{"formula": "Ag2MgNiF6", "sg": "Fm-3m", "xc": "r2SCAN+U", "closest Mg–F contact distance [Å]": 1.95, "closest Ni–F contact distance [Å]": 1.98, "closest Ag–F contact distance [Å]": 2.78}
{"formula": "SrSiN2", "sg": "I-42d", "xc": "r2SCAN meta-GGA", "closest Si–N contact distance [Å]": 1.75, "closest Sr–N contact distance [Å]": 2.61}
{"formula": "monoclinic Bi₂PtIrO₈", "sg": "P2/m", "xc": "r2SCAN meta-GGA", "closest Ir–O contact distance [Å]": 1.89, "closest Pt–O contact distance [Å]": 1.99, "closest Bi–O contact distance [Å]": 2.19}
{"formula": "Sc2Co17", "sg": "R-3m", "xc": "r2SCAN meta-GGA", "shortest Co–Co bond length [Å]": 2.27, "closest Sc–Co contact distance [Å]": 2.85}
{"formula": "In2TaNb2S6", "sg": "R32", "xc": "r2SCAN+rVV10", "closest Nb–S contact distance [Å]": 2.48, "closest Ta–S contact distance [Å]": 2.48, "closest In–S contact distance [Å]": 2.85}
{"formula": "orthorhombic Rb₃CuCl₅", "sg": "Ibam", "xc": "r2SCAN+rVV10", "closest Cu–Cl contact distance [Å]": 2.23, "closest Rb–Cl contact distance [Å]": 3.16}
{"formula": "monoclinic LuBr₂Cl", "sg": "C2/m", "xc": "r2SCAN+rVV10", "closest Lu–Cl contact distance [Å]": 2.59, "closest Lu–Br contact distance [Å]": 2.74}
{"formula": "ZnNiTcO4", "sg": "P1", "xc": "r2SCAN+U", "closest Ni–O contact distance [Å]": 1.91, "closest Zn–O contact distance [Å]": 1.96, "closest Tc–O contact distance [Å]": 1.98}
{"formula": "orthorhombic Fe₄NiPt", "sg": "Pmmm", "xc": "r2SCAN meta-GGA", "closest Fe–Ni contact distance [Å]": 2.50, "shortest Fe–Fe bond length [Å]": 2.52, "closest Fe–Pt contact distance [Å]": 2.62}
{"formula": "monoclinic Bi₂(SO₄)₃", "sg": "C2/c", "xc": "r2SCAN meta-GGA", "closest S–O contact distance [Å]": 1.47, "closest Bi–O contact distance [Å]": 2.25}
{"formula": "TiCuZnGa", "sg": "Pmmm", "xc": "r2SCAN meta-GGA", "closest Cu–Zn contact distance [Å]": 2.68, "closest Ti–Ga contact distance [Å]": 2.68}
{"formula": "monoclinic LiRaBS₃", "sg": "P2₁/c", "xc": "r2SCAN meta-GGA", "closest B–S contact distance [Å]": 1.81, "closest Li–S contact distance [Å]": 2.44, "closest Ra–S contact distance [Å]": 3.25}
{"formula": "rhombohedral Rb₃Y₃PuTe₈", "sg": "R-3m", "xc": "r2SCAN+rVV10", "closest Y–Te contact distance [Å]": 3.08, "closest Pu–Te contact distance [Å]": 3.09, "closest Rb–Te contact distance [Å]": 3.62}
{"formula": "tetragonal TiV₂PdN", "sg": "P4/mmm", "xc": "r2SCAN meta-GGA", "closest V–N contact distance [Å]": 1.97, "closest Ti–N contact distance [Å]": 2.07, "closest Ti–Pd contact distance [Å]": 2.78}
{"formula": "hexagonal RbCdAs", "sg": "P6₃/mmc", "xc": "r2SCAN+rVV10", "closest Cd–As contact distance [Å]": 2.62, "closest Rb–Cd contact distance [Å]": 3.72}
{"formula": "tetragonal Ir₂PdZn₄", "sg": "I4/mmm", "xc": "r2SCAN meta-GGA", "closest Ir–Zn contact distance [Å]": 2.57, "closest Pd–Zn contact distance [Å]": 2.57}